Relaxed structures from a DFT study of these cases:
- MoO2Cl2 adsorbed on a full inhibitor layer of (dimethylamino)trimethylsilane (bound by SiMe3(NMe2) + H* → SiC3H9* + C2H7N; 2.3 per nm²) on hydroxylated rutile SnO2(110), with 4.7 terminal OH and 4.7 bridging OH per nm²
- the reaction O-H* + MoO2Cl2 → O-MoO2Cl* + HCl at a full inhibitor layer of (dimethylamino)trimethylsilane (bound by SiMe3(NMe2) + H* → SiC3H9* + C2H7N; 2.3 per nm²) on hydroxylated rutile SnO2(110), with 4.7 terminal OH and 4.7 bridging OH per nm²
- the reaction O-[C3H9Si]* + MoO2Cl2 → O-MoO2Cl* + [C3H9Si]Cl at a full inhibitor layer of (dimethylamino)trimethylsilane (bound by SiMe3(NMe2) + H* → SiC3H9* + C2H7N; 2.3 per nm²) on hydroxylated rutile SnO2(110), with 4.7 terminal OH and 4.7 bridging OH per nm²
- MoO2Cl2 adsorbed on a full inhibitor layer of (dimethylamino)trimethylsilane (bound by SiMe3(NMe2) + H* → SiC3H9* + C2H7N; 2.3 per nm²), less one molecule per cell, on hydroxylated rutile SnO2(110), with 4.7 terminal OH and 4.7 bridging OH per nm²
- the reaction O-H* + MoO2Cl2 → O-MoO2Cl* + HCl at a full inhibitor layer of (dimethylamino)trimethylsilane (bound by SiMe3(NMe2) + H* → SiC3H9* + C2H7N; 2.3 per nm²), less one molecule per cell, on hydroxylated rutile SnO2(110), with 4.7 terminal OH and 4.7 bridging OH per nm²
- the reaction O-[C3H9Si]* + MoO2Cl2 → O-MoOCl2(O[C3H9Si])* at a full inhibitor layer of (dimethylamino)trimethylsilane (bound by SiMe3(NMe2) + H* → SiC3H9* + C2H7N; 2.3 per nm²), less one molecule per cell, on hydroxylated rutile SnO2(110), with 4.7 terminal OH and 4.7 bridging OH per nm²

They can include metastable forms and reference structures, such as a clean host or a free molecule. Learned potentials proposed many of the starting structures, and made any amorphous part.

A slab (C9Cl2H48MoO110Si3Sn48), relaxed in r2SCAN+rVV10 with the first 90 atoms held:
221
Lattice="11.7086 0 0 4.0184 10.9974 0 0 0 35" pbc="T T F"
H 0.828 0.143 6.003
H 3.453 1.976 6.006
H 6.062 3.806 6
H 8.692 5.643 6.003
H 11.317 7.475 6.007
H 13.927 9.304 6.001
O 2.922 1.295 6.444
O 5.537 3.125 6.444
O 8.164 4.962 6.444
O 10.786 6.794 6.445
O 13.402 8.622 6.445
O 4.319 10.459 6.444
H 6.565 1.755 6.693
H 9.187 3.588 6.692
H 11.807 5.422 6.694
H 2.718 7.256 6.695
H 5.341 9.089 6.694
H 7.963 10.921 6.693
O 7.095 1.01 7.107
O 9.716 2.843 7.107
O 12.337 4.676 7.109
O 3.249 6.51 7.108
O 5.871 8.343 7.108
O 8.492 10.176 7.108
O 9.669 0.12 8.24
O 12.29 1.953 8.241
O 3.202 3.786 8.242
O 5.824 5.619 8.24
O 8.445 7.452 8.241
O 11.066 9.284 8.242
Sn 2.659 1.777 8.392
Sn 5.279 3.61 8.392
Sn 7.901 5.443 8.391
Sn 10.522 7.275 8.392
Sn 13.143 9.109 8.392
Sn 4.056 10.942 8.392
Sn 8.5 1.793 8.464
Sn 11.122 3.626 8.466
Sn 2.034 5.459 8.466
Sn 4.655 7.292 8.465
Sn 7.277 9.125 8.466
Sn 9.898 10.958 8.466
O 4.719 1.633 8.638
O 7.339 3.466 8.635
O 9.961 5.299 8.638
O 12.582 7.132 8.639
O 3.494 8.965 8.635
O 6.116 10.798 8.637
O 7.262 0.776 9.745
O 9.883 2.609 9.745
O 12.504 4.442 9.746
O 3.417 6.274 9.745
O 6.038 8.107 9.745
O 8.659 9.94 9.746
O 11.658 0.071 10.449
O 2.571 1.904 10.45
O 5.192 3.738 10.449
O 7.813 5.571 10.449
O 10.434 7.403 10.45
O 13.055 9.236 10.45
Sn 1.314 0.911 11.747
O 5.114 1.058 11.712
Sn 3.936 2.744 11.747
O 7.735 2.891 11.712
Sn 6.556 4.577 11.747
O 10.356 4.724 11.713
Sn 9.178 6.41 11.747
O 12.977 6.557 11.713
Sn 11.799 8.243 11.747
O 3.89 8.39 11.713
Sn 14.42 10.076 11.748
O 6.511 10.223 11.714
Sn 7.173 0.905 11.802
Sn 9.794 2.737 11.802
Sn 12.415 4.57 11.802
Sn 3.328 6.403 11.802
Sn 5.949 8.236 11.802
Sn 8.57 10.069 11.802
O 9.226 0.759 11.857
O 11.847 2.592 11.857
O 2.76 4.425 11.857
O 5.381 6.258 11.858
O 8.002 8.091 11.858
O 10.623 9.924 11.857
O 2.657 1.782 13.054
O 5.278 3.615 13.054
O 7.899 5.448 13.054
O 10.52 7.281 13.055
O 13.141 9.114 13.055
O 4.054 10.947 13.054
O 9.743 2.81 13.848
O 12.363 4.642 13.85
O 3.278 6.477 13.847
O 5.898 8.308 13.85
O 8.521 10.143 13.848
O 7.121 0.976 13.851
O 9.641 0.165 15.042
O 12.264 2.001 15.044
O 3.176 3.83 15.044
O 5.794 5.664 15.045
O 8.417 7.495 15.044
O 11.038 9.331 15.042
Sn 11.695 0.022 15.096
Sn 2.607 1.855 15.102
Sn 5.228 3.685 15.101
Sn 7.846 5.519 15.1
Sn 10.47 7.352 15.096
Sn 13.091 9.185 15.096
Sn 5.842 0.013 15.163
O 4.664 1.699 15.192
Sn 8.467 1.846 15.156
O 7.287 3.533 15.195
Sn 11.082 3.678 15.159
O 9.905 5.365 15.19
Sn 13.711 5.514 15.152
O 12.53 7.198 15.191
Sn 4.616 7.345 15.16
O 3.441 9.032 15.184
Sn 7.245 9.179 15.153
O 6.065 10.866 15.196
O 12.456 4.522 16.449
O 5.989 8.185 16.448
O 7.205 0.863 16.457
O 9.831 2.676 16.458
O 3.366 6.339 16.459
O 8.609 10.007 16.459
O 11.613 0.15 17.147
O 10.387 7.476 17.147
O 12.996 9.32 17.146
O 2.516 1.995 17.164
O 5.144 3.807 17.161
O 7.746 5.649 17.158
O 10.29 4.777 18.223
O 3.823 8.451 18.206
O 5.042 1.113 18.251
O 7.701 2.964 18.304
O 12.941 6.629 18.289
O 6.479 10.294 18.284
Sn 1.285 0.961 18.432
Sn 3.903 2.798 18.446
Sn 6.519 4.627 18.443
Sn 9.144 6.456 18.422
Sn 11.765 8.298 18.424
Sn 14.386 10.133 18.418
Sn 7.112 0.986 18.511
Sn 9.751 2.803 18.53
Sn 12.361 4.646 18.492
Sn 3.276 6.483 18.534
Sn 5.89 8.317 18.493
Sn 8.525 10.129 18.532
O 9.192 0.804 18.661
O 11.829 2.633 18.657
O 2.731 4.477 18.69
O 5.348 6.302 18.68
O 7.965 8.123 18.656
O 10.601 9.967 18.659
O 2.681 1.749 19.812
O 5.307 3.58 19.8
O 7.93 5.41 19.796
O 10.561 7.231 19.769
O 13.16 9.102 19.779
O 4.094 10.901 19.772
H 5.838 2.811 20.2
H 8.449 4.684 20.231
H 11.096 6.456 20.153
H 13.701 8.368 20.189
H 4.631 10.126 20.16
H 3.196 1.025 20.251
O 6.756 1.468 20.436
O 11.985 5.108 20.417
O 5.504 8.792 20.416
O 9.591 3.27 20.483
O 3.056 7.055 20.467
O 8.321 10.538 20.485
H 4.855 8.15 20.745
H 6.146 0.818 20.818
H 11.353 4.452 20.751
H 8.699 0.367 21.506
H 7.366 7.596 21.454
H 2.268 4.242 21.632
H 10.457 0.32 21.738
H 9.122 7.477 21.678
Si 9.612 2.625 22.016
H 3.996 4.423 21.965
C 8.213 7.966 22.029
Si 8.373 9.823 21.986
C 9.526 0.769 22.09
Si 2.869 6.607 22.054
H 10.831 9.746 22.11
C 2.999 4.766 22.248
H 12.1 6.906 22.16
H 12.085 2.734 22.326
H 7.237 3.118 22.422
H 12.951 8.392 22.615
H 6.026 10.08 22.638
C 12.966 7.3 22.691
C 10.048 10.18 22.742
H 2.823 0.643 22.757
H 5.232 7.101 22.768
H 6.263 0.239 22.886
O 4.854 2.255 22.915
C 11.211 3.128 22.854
C 8.172 3.403 22.91
H 8.237 4.495 22.918
H 4.192 8.524 22.936
C 6.953 10.57 22.944
H 11.339 4.209 22.956
C 4.228 7.435 23.041
H 9.379 0.466 23.132
H 8.062 7.675 23.075
H 2.806 4.497 23.291
H 12.848 7.051 23.75
H 10.125 9.694 23.719
H 11.228 2.703 23.862
H 8.134 3.066 23.95
H 7.066 10.423 24.022
H 4.089 7.214 24.103
Mo 4.764 2.618 24.553
Cl 5.547 4.683 24.981
O 5.739 1.502 25.336
Cl 2.661 2.381 25.317

A slab (C9Cl2H48MoO110Si3Sn48), relaxed in r2SCAN+rVV10 with the first 90 atoms held:
221
Lattice="11.7086 0 0 4.0184 10.9974 0 0 0 35" pbc="T T F"
H 0.828 0.143 6.003
H 3.453 1.976 6.006
H 6.062 3.806 6
H 8.692 5.643 6.003
H 11.317 7.475 6.007
H 13.927 9.304 6.001
O 2.922 1.295 6.444
O 5.537 3.125 6.444
O 8.164 4.962 6.444
O 10.786 6.794 6.445
O 13.402 8.622 6.445
O 4.319 10.459 6.444
H 6.565 1.755 6.693
H 9.187 3.588 6.692
H 11.807 5.422 6.694
H 2.718 7.256 6.695
H 5.341 9.089 6.694
H 7.963 10.921 6.693
O 7.095 1.01 7.107
O 9.716 2.843 7.107
O 12.337 4.676 7.109
O 3.249 6.51 7.108
O 5.871 8.343 7.108
O 8.492 10.176 7.108
O 9.669 0.12 8.24
O 12.29 1.953 8.241
O 3.202 3.786 8.242
O 5.824 5.619 8.24
O 8.445 7.452 8.241
O 11.066 9.284 8.242
Sn 2.659 1.777 8.392
Sn 5.279 3.61 8.392
Sn 7.901 5.443 8.391
Sn 10.522 7.275 8.392
Sn 13.143 9.109 8.392
Sn 4.056 10.942 8.392
Sn 8.5 1.793 8.464
Sn 11.122 3.626 8.466
Sn 2.034 5.459 8.466
Sn 4.655 7.292 8.465
Sn 7.277 9.125 8.466
Sn 9.898 10.958 8.466
O 4.719 1.633 8.638
O 7.339 3.466 8.635
O 9.961 5.299 8.638
O 12.582 7.132 8.639
O 3.494 8.965 8.635
O 6.116 10.798 8.637
O 7.262 0.776 9.745
O 9.883 2.609 9.745
O 12.504 4.442 9.746
O 3.417 6.274 9.745
O 6.038 8.107 9.745
O 8.659 9.94 9.746
O 11.658 0.071 10.449
O 2.571 1.904 10.45
O 5.192 3.738 10.449
O 7.813 5.571 10.449
O 10.434 7.403 10.45
O 13.055 9.236 10.45
Sn 1.314 0.911 11.747
O 5.114 1.058 11.712
Sn 3.936 2.744 11.747
O 7.735 2.891 11.712
Sn 6.556 4.577 11.747
O 10.356 4.724 11.713
Sn 9.178 6.41 11.747
O 12.977 6.557 11.713
Sn 11.799 8.243 11.747
O 3.89 8.39 11.713
Sn 14.42 10.076 11.748
O 6.511 10.223 11.714
Sn 7.173 0.905 11.802
Sn 9.794 2.737 11.802
Sn 12.415 4.57 11.802
Sn 3.328 6.403 11.802
Sn 5.949 8.236 11.802
Sn 8.57 10.069 11.802
O 9.226 0.759 11.857
O 11.847 2.592 11.857
O 2.76 4.425 11.857
O 5.381 6.258 11.858
O 8.002 8.091 11.858
O 10.623 9.924 11.857
O 2.657 1.782 13.054
O 5.278 3.615 13.054
O 7.899 5.448 13.054
O 10.52 7.281 13.055
O 13.141 9.114 13.055
O 4.054 10.947 13.054
O 9.743 2.81 13.848
O 12.363 4.642 13.85
O 3.278 6.477 13.847
O 5.898 8.308 13.85
O 8.521 10.143 13.848
O 7.121 0.976 13.851
O 9.642 0.165 15.042
O 12.264 2.001 15.044
O 3.176 3.83 15.043
O 5.794 5.664 15.045
O 8.417 7.495 15.044
O 11.038 9.331 15.042
Sn 11.695 0.021 15.095
Sn 2.608 1.854 15.102
Sn 5.228 3.685 15.101
Sn 7.847 5.519 15.1
Sn 10.47 7.352 15.096
Sn 13.091 9.185 15.096
Sn 5.843 0.013 15.163
O 4.665 1.699 15.191
Sn 8.467 1.846 15.156
O 7.287 3.532 15.195
Sn 11.083 3.678 15.159
O 9.906 5.364 15.19
Sn 13.712 5.513 15.152
O 12.53 7.198 15.191
Sn 4.616 7.344 15.16
O 3.442 9.031 15.184
Sn 7.246 9.179 15.152
O 6.066 10.866 15.195
O 12.456 4.521 16.449
O 5.989 8.185 16.448
O 7.206 0.862 16.458
O 9.832 2.674 16.457
O 3.366 6.338 16.459
O 8.609 10.006 16.459
O 11.614 0.149 17.147
O 10.386 7.475 17.148
O 12.996 9.319 17.146
O 2.517 1.994 17.164
O 5.145 3.806 17.161
O 7.746 5.649 17.159
O 5.043 1.112 18.25
O 10.29 4.777 18.224
O 3.824 8.45 18.205
O 7.702 2.964 18.306
O 12.942 6.628 18.29
O 6.479 10.293 18.286
Sn 1.286 0.96 18.432
Sn 3.904 2.797 18.447
Sn 6.519 4.626 18.443
Sn 9.144 6.456 18.423
Sn 11.765 8.297 18.425
Sn 14.386 10.132 18.417
Sn 7.112 0.986 18.511
Sn 9.752 2.801 18.529
Sn 12.361 4.646 18.492
Sn 3.277 6.482 18.534
Sn 5.891 8.316 18.492
Sn 8.526 10.129 18.532
O 9.192 0.802 18.66
O 11.831 2.633 18.655
O 2.731 4.476 18.69
O 5.349 6.302 18.68
O 7.965 8.122 18.658
O 10.602 9.967 18.66
O 2.681 1.749 19.812
O 5.308 3.58 19.8
O 7.931 5.408 19.798
O 10.561 7.23 19.771
O 13.161 9.101 19.779
O 4.093 10.901 19.771
H 5.84 2.811 20.2
H 8.447 4.683 20.235
H 11.097 6.454 20.153
H 13.701 8.367 20.19
H 4.63 10.124 20.158
H 3.197 1.024 20.25
O 6.755 1.47 20.437
O 11.983 5.111 20.417
O 5.5 8.793 20.414
O 9.597 3.257 20.484
O 3.059 7.053 20.468
O 8.325 10.542 20.485
H 4.849 8.15 20.741
H 6.143 0.821 20.817
H 11.352 4.452 20.75
H 8.685 0.362 21.49
H 7.345 7.608 21.461
H 2.259 4.251 21.648
H 10.438 0.272 21.743
H 9.102 7.49 21.671
Si 9.647 2.599 22.009
H 3.99 4.421 21.968
C 8.195 7.976 22.031
Si 8.36 9.833 21.988
C 9.514 0.744 22.082
Si 2.871 6.612 22.057
H 10.815 9.722 22.149
H 12.126 2.647 22.239
H 12.101 6.912 22.162
C 2.997 4.771 22.258
H 7.296 3.127 22.473
H 6.002 10.197 22.533
H 12.955 8.401 22.604
C 12.968 7.31 22.69
H 2.889 0.69 22.813
C 11.282 3.051 22.806
H 5.233 7.105 22.776
C 10.031 10.183 22.759
H 6.26 0.241 22.88
O 4.921 2.293 22.938
C 8.245 3.405 22.938
H 11.44 4.127 22.923
H 8.322 4.497 22.934
H 4.2 8.535 22.918
C 6.939 10.601 22.925
C 4.229 7.448 23.039
H 9.346 0.448 23.123
H 8.055 7.681 23.077
H 2.813 4.498 23.303
H 10.087 9.721 23.749
H 11.325 2.606 23.805
H 12.85 7.071 23.751
H 8.228 3.077 23.981
H 6.978 10.371 23.993
H 4.083 7.243 24.103
Mo 4.911 2.659 24.578
Cl 5.614 4.76 24.959
O 5.971 1.586 25.309
Cl 2.859 2.337 25.439

A slab (C9Cl2H48MoO110Si3Sn48), relaxed in r2SCAN+rVV10 with the first 90 atoms held:
221
Lattice="11.7086 0 0 4.0184 10.9974 0 0 0 35" pbc="T T F"
H 0.828 0.143 6.003
H 3.453 1.976 6.006
H 6.062 3.806 6
H 8.692 5.643 6.003
H 11.317 7.475 6.007
H 13.927 9.304 6.001
O 2.922 1.295 6.444
O 5.537 3.125 6.444
O 8.164 4.962 6.444
O 10.786 6.794 6.445
O 13.402 8.622 6.445
O 4.319 10.459 6.444
H 6.565 1.755 6.693
H 9.187 3.588 6.692
H 11.807 5.422 6.694
H 2.718 7.256 6.695
H 5.341 9.089 6.694
H 7.963 10.921 6.693
O 7.095 1.01 7.107
O 9.716 2.843 7.107
O 12.337 4.676 7.109
O 3.249 6.51 7.108
O 5.871 8.343 7.108
O 8.492 10.176 7.108
O 9.669 0.12 8.24
O 12.29 1.953 8.241
O 3.202 3.786 8.242
O 5.824 5.619 8.24
O 8.445 7.452 8.241
O 11.066 9.284 8.242
Sn 2.659 1.777 8.392
Sn 5.279 3.61 8.392
Sn 7.901 5.443 8.391
Sn 10.522 7.275 8.392
Sn 13.143 9.109 8.392
Sn 4.056 10.942 8.392
Sn 8.5 1.793 8.464
Sn 11.122 3.626 8.466
Sn 2.034 5.459 8.466
Sn 4.655 7.292 8.465
Sn 7.277 9.125 8.466
Sn 9.898 10.958 8.466
O 4.719 1.633 8.638
O 7.339 3.466 8.635
O 9.961 5.299 8.638
O 12.582 7.132 8.639
O 3.494 8.965 8.635
O 6.116 10.798 8.637
O 7.262 0.776 9.745
O 9.883 2.609 9.745
O 12.504 4.442 9.746
O 3.417 6.274 9.745
O 6.038 8.107 9.745
O 8.659 9.94 9.746
O 11.658 0.071 10.449
O 2.571 1.904 10.45
O 5.192 3.738 10.449
O 7.813 5.571 10.449
O 10.434 7.403 10.45
O 13.055 9.236 10.45
Sn 1.314 0.911 11.747
O 5.114 1.058 11.712
Sn 3.936 2.744 11.747
O 7.735 2.891 11.712
Sn 6.556 4.577 11.747
O 10.356 4.724 11.713
Sn 9.178 6.41 11.747
O 12.977 6.557 11.713
Sn 11.799 8.243 11.747
O 3.89 8.39 11.713
Sn 14.42 10.076 11.748
O 6.511 10.223 11.714
Sn 7.173 0.905 11.802
Sn 9.794 2.737 11.802
Sn 12.415 4.57 11.802
Sn 3.328 6.403 11.802
Sn 5.949 8.236 11.802
Sn 8.57 10.069 11.802
O 9.226 0.759 11.857
O 11.847 2.592 11.857
O 2.76 4.425 11.857
O 5.381 6.258 11.858
O 8.002 8.091 11.858
O 10.623 9.924 11.857
O 2.657 1.782 13.054
O 5.278 3.615 13.054
O 7.899 5.448 13.054
O 10.52 7.281 13.055
O 13.141 9.114 13.055
O 4.054 10.947 13.054
O 9.743 2.809 13.849
O 3.278 6.476 13.848
O 8.521 10.142 13.85
O 7.121 0.975 13.852
O 12.363 4.642 13.851
O 5.898 8.308 13.851
O 9.641 0.166 15.043
O 12.264 2.001 15.045
O 3.175 3.831 15.045
O 5.793 5.665 15.045
O 8.416 7.496 15.044
O 11.037 9.332 15.043
Sn 11.694 0.023 15.097
Sn 2.607 1.856 15.103
Sn 5.227 3.686 15.102
Sn 7.846 5.52 15.101
Sn 10.469 7.353 15.096
Sn 13.09 9.186 15.096
Sn 5.841 0.014 15.165
O 4.663 1.701 15.193
Sn 8.466 1.847 15.158
O 7.286 3.534 15.197
Sn 11.082 3.68 15.16
O 9.904 5.366 15.192
Sn 13.711 5.515 15.153
O 12.529 7.2 15.194
Sn 4.615 7.346 15.161
O 3.441 9.033 15.186
Sn 7.245 9.18 15.154
O 6.064 10.868 15.198
O 5.988 8.186 16.449
O 7.205 0.863 16.459
O 9.831 2.676 16.459
O 12.455 4.522 16.45
O 3.366 6.339 16.46
O 8.608 10.008 16.461
O 11.613 0.15 17.149
O 10.386 7.476 17.149
O 12.996 9.32 17.147
O 2.515 1.996 17.167
O 5.144 3.807 17.162
O 7.745 5.65 17.16
O 10.291 4.777 18.223
O 3.824 8.45 18.207
O 5.042 1.112 18.25
O 7.701 2.963 18.306
O 12.942 6.628 18.292
O 6.479 10.293 18.288
Sn 1.285 0.96 18.434
Sn 3.903 2.797 18.447
Sn 6.519 4.627 18.443
Sn 9.144 6.455 18.423
Sn 11.766 8.298 18.424
Sn 14.386 10.132 18.419
Sn 7.112 0.986 18.513
Sn 9.751 2.802 18.533
Sn 12.361 4.646 18.495
Sn 3.276 6.482 18.537
Sn 5.89 8.316 18.495
Sn 8.526 10.128 18.536
O 9.192 0.804 18.664
O 11.829 2.633 18.661
O 2.731 4.477 18.692
O 5.348 6.302 18.683
O 7.965 8.122 18.659
O 10.601 9.967 18.66
O 2.681 1.75 19.813
O 5.307 3.58 19.8
O 7.931 5.408 19.797
O 10.562 7.231 19.77
O 13.16 9.101 19.779
O 4.093 10.9 19.773
H 5.836 2.813 20.202
H 8.45 4.682 20.232
H 11.096 6.457 20.155
H 13.7 8.368 20.192
H 4.63 10.126 20.162
H 3.196 1.027 20.256
O 6.754 1.464 20.439
O 11.988 5.107 20.42
O 5.505 8.789 20.418
O 9.589 3.272 20.485
O 3.058 7.056 20.471
O 8.327 10.539 20.49
H 4.854 8.148 20.747
H 6.138 0.817 20.816
H 11.355 4.451 20.754
H 7.367 7.594 21.447
H 8.702 0.37 21.511
H 2.269 4.247 21.624
H 10.46 0.331 21.75
H 9.122 7.479 21.685
Si 9.602 2.633 22.02
H 3.993 4.419 21.987
C 8.208 7.965 22.03
Si 8.366 9.823 21.991
C 9.525 0.775 22.098
Si 2.873 6.608 22.059
H 12.104 6.897 22.184
H 10.821 9.714 22.164
C 2.993 4.766 22.253
H 12.074 2.754 22.353
H 7.22 3.107 22.424
H 12.951 8.399 22.596
H 6.008 10.102 22.589
C 12.973 7.31 22.698
H 2.827 0.648 22.769
H 5.239 7.082 22.77
C 10.033 10.178 22.767
H 6.261 0.238 22.884
O 4.837 2.251 22.925
C 11.192 3.148 22.869
C 8.154 3.408 22.905
H 8.208 4.501 22.898
H 4.214 8.515 22.946
C 6.934 10.569 22.933
H 11.314 4.231 22.962
C 4.238 7.426 23.046
H 9.376 0.472 23.14
H 8.051 7.67 23.074
H 2.782 4.495 23.294
H 12.868 7.085 23.764
H 10.082 9.722 23.76
H 11.201 2.732 23.881
H 8.123 3.086 23.95
H 7.015 10.394 24.01
H 4.099 7.201 24.108
Mo 4.754 2.6 24.566
Cl 5.535 4.663 25.002
O 5.732 1.478 25.337
Cl 2.653 2.358 25.333

A slab (C9H48O108Si3Sn48), relaxed in r2SCAN+rVV10 with the first 90 atoms held:
216
Lattice="11.7086 0 0 4.0184 10.9974 0 0 0 32.5" pbc="T T F"
H 0.828 0.143 6.004
H 3.453 1.976 6.006
H 6.062 3.806 6
H 8.692 5.643 6.003
H 11.317 7.475 6.007
H 13.927 9.304 6.001
O 2.922 1.295 6.444
O 5.537 3.125 6.444
O 8.164 4.962 6.444
O 10.786 6.794 6.445
O 13.402 8.622 6.445
O 4.319 10.459 6.444
H 6.565 1.755 6.693
H 9.187 3.588 6.692
H 11.807 5.422 6.694
H 2.718 7.256 6.695
H 5.341 9.089 6.694
H 7.963 10.921 6.693
O 7.095 1.01 7.107
O 9.716 2.843 7.107
O 12.337 4.676 7.109
O 3.249 6.51 7.108
O 5.871 8.343 7.108
O 8.492 10.176 7.108
O 9.669 0.12 8.24
O 12.29 1.953 8.241
O 3.202 3.786 8.242
O 5.824 5.619 8.24
O 8.445 7.452 8.241
O 11.066 9.284 8.242
Sn 2.659 1.777 8.392
Sn 5.279 3.61 8.392
Sn 7.901 5.443 8.391
Sn 10.522 7.275 8.392
Sn 13.143 9.109 8.392
Sn 4.056 10.942 8.392
Sn 8.5 1.793 8.464
Sn 11.122 3.626 8.466
Sn 2.034 5.459 8.466
Sn 4.655 7.292 8.465
Sn 7.277 9.125 8.466
Sn 9.898 10.958 8.466
O 4.719 1.633 8.638
O 7.339 3.466 8.635
O 9.961 5.299 8.638
O 12.582 7.132 8.639
O 3.494 8.965 8.635
O 6.116 10.798 8.637
O 7.262 0.776 9.745
O 9.883 2.609 9.745
O 12.504 4.442 9.746
O 3.417 6.274 9.745
O 6.038 8.107 9.745
O 8.659 9.94 9.746
O 11.658 0.071 10.449
O 2.571 1.904 10.45
O 5.192 3.738 10.449
O 7.813 5.571 10.449
O 10.434 7.403 10.45
O 13.055 9.236 10.45
Sn 1.314 0.911 11.747
O 5.114 1.058 11.712
Sn 3.936 2.744 11.747
O 7.735 2.891 11.712
Sn 6.556 4.577 11.747
O 10.356 4.724 11.713
Sn 9.178 6.41 11.747
O 12.977 6.557 11.713
Sn 11.799 8.243 11.747
O 3.89 8.39 11.713
Sn 14.42 10.076 11.748
O 6.511 10.223 11.714
Sn 7.173 0.905 11.802
Sn 9.794 2.737 11.802
Sn 12.415 4.57 11.802
Sn 3.328 6.403 11.802
Sn 5.949 8.236 11.802
Sn 8.57 10.069 11.803
O 9.226 0.759 11.857
O 11.847 2.592 11.857
O 2.76 4.425 11.858
O 5.381 6.258 11.858
O 8.002 8.091 11.858
O 10.623 9.924 11.857
O 2.657 1.782 13.054
O 5.278 3.615 13.054
O 7.899 5.448 13.054
O 10.52 7.281 13.055
O 13.141 9.114 13.055
O 4.054 10.947 13.054
O 9.743 2.811 13.848
O 3.277 6.477 13.848
O 8.52 10.143 13.848
O 7.12 0.977 13.85
O 12.363 4.642 13.851
O 5.896 8.308 13.85
O 9.641 0.165 15.044
O 12.261 2 15.044
O 3.175 3.83 15.043
O 5.795 5.666 15.044
O 8.417 7.496 15.044
O 11.037 9.332 15.044
Sn 11.694 0.021 15.098
Sn 2.605 1.854 15.099
Sn 5.228 3.687 15.097
Sn 7.848 5.52 15.099
Sn 10.47 7.352 15.098
Sn 13.09 9.186 15.1
Sn 5.84 0.013 15.161
O 4.664 1.7 15.189
Sn 8.468 1.848 15.153
O 7.288 3.533 15.195
Sn 11.082 3.679 15.162
O 9.906 5.366 15.189
Sn 13.711 5.513 15.153
O 12.53 7.199 15.195
Sn 4.616 7.345 15.161
O 3.44 9.031 15.189
Sn 7.244 9.179 15.153
O 6.064 10.865 15.195
O 7.212 0.856 16.451
O 9.831 2.674 16.46
O 12.454 4.522 16.451
O 3.365 6.34 16.46
O 5.988 8.188 16.451
O 8.608 10.006 16.459
O 11.611 0.146 17.152
O 2.508 1.99 17.156
O 5.145 3.811 17.152
O 7.751 5.655 17.156
O 10.387 7.477 17.152
O 12.993 9.322 17.156
O 5.045 1.115 18.222
O 10.288 4.781 18.222
O 3.821 8.447 18.222
O 7.7 2.964 18.298
O 12.942 6.629 18.298
O 6.476 10.295 18.298
Sn 1.279 0.963 18.434
Sn 3.901 2.797 18.428
Sn 6.522 4.629 18.435
Sn 9.143 6.463 18.427
Sn 11.764 8.295 18.434
Sn 14.386 10.129 18.428
Sn 7.115 0.983 18.496
Sn 9.746 2.808 18.535
Sn 12.357 4.649 18.496
Sn 3.28 6.474 18.535
Sn 5.891 8.315 18.496
Sn 8.522 10.139 18.534
O 9.193 0.804 18.673
O 11.821 2.634 18.667
O 2.727 4.47 18.673
O 5.355 6.3 18.667
O 7.969 8.136 18.673
O 10.597 9.966 18.666
O 2.682 1.755 19.796
O 5.315 3.567 19.781
O 7.924 5.421 19.795
O 10.557 7.233 19.78
O 13.167 9.088 19.795
O 4.091 10.899 19.78
H 3.209 1.026 20.22
H 5.849 2.791 20.165
H 8.452 4.691 20.219
H 11.091 6.458 20.165
H 13.694 8.357 20.219
H 4.626 10.122 20.164
O 6.736 1.444 20.422
O 11.979 5.11 20.421
O 5.51 8.777 20.421
O 9.557 3.309 20.48
O 3.092 6.975 20.48
O 8.335 10.638 20.48
H 6.098 0.791 20.753
H 11.342 4.457 20.754
H 4.871 8.125 20.752
H 8.732 0.415 21.515
H 2.276 4.08 21.5
H 7.499 7.744 21.504
H 10.476 0.484 21.823
H 4.012 4.149 21.847
H 9.24 7.798 21.828
Si 9.473 2.727 22.037
Si 3.005 6.393 22.037
Si 8.255 10.05 22.035
C 9.503 0.87 22.136
C 3.033 4.535 22.137
C 8.268 8.192 22.131
H 7.039 3.117 22.295
H 12.28 6.796 22.285
H 5.826 10.468 22.295
H 11.905 2.995 22.546
H 10.691 10.297 22.524
H 5.436 6.656 22.551
H 2.748 0.896 22.77
C 7.939 3.465 22.804
H 7.961 4.558 22.757
C 13.18 7.134 22.801
H 13.209 8.227 22.761
C 6.73 10.8 22.809
H 5.803 0.759 23.014
C 10.966 3.363 22.971
H 11.019 4.455 23.008
C 4.498 7.027 22.974
H 4.553 8.119 23.009
C 9.76 10.666 22.964
H 9.333 0.558 23.171
H 2.84 4.225 23.169
H 8.087 7.883 23.165
H 7.858 3.184 23.858
H 13.091 6.848 23.852
H 6.643 10.512 23.86
H 10.919 3.007 24.005
H 4.448 6.672 24.007
H 9.721 10.296 23.992
